Computed values

DD-RSH-CAM predicts that a Na_Al center in Al3InP4 (space group #215) (chemically ordered alloy) has an emission width at 300 K (electron capture at charge -1) of 0.32 eV.
HSE06 predicts that a Ti_Al center in AlGa7As8 (space group #216) (chemically ordered alloy) (remark: this method missed its lab check on levels) has an emission width at 300 K (electron capture at charge +1) of 0.21 eV.
DD-RSH-CAM predicts that a Ti_i center in zinc-blende ZnS (remark: a lower state may be missing; this method missed its lab check on levels) has an emission width at 300 K (hole capture at charge +1) of 0.33 eV.
HSE06 predicts that a C_Hf center in hafnium silicate (HfSiO4) (space group #141) has an emission width at 300 K (hole capture at charge -1) of 1.20 eV.
HSE06 gives interstitial Ru in GaAl3P4 (space group P-43m) (an ordered alloy) (remark: a lower state may be missing; this method missed its lab check on levels) an emission width at 300 K (hole capture at charge 0) of 0.28 eV.
DD-RSH-CAM predicts that a Zn_i center in rhombohedral lanthanum aluminate (space group #167) (remark: a lower state may be missing; this method missed its lab check on levels) has an emission width at 300 K (hole capture at charge +1) of 0.61 eV.